Computed values

Rb2Zn(N3)4 (Pca21)
functional: HSE06
calculated direct band gap: 5.27 eV

YNiCu4 (P-6m2)
functional: phonons alone in PBEsol, at 300 K
electron mean free path at 300 K: 10.6 nm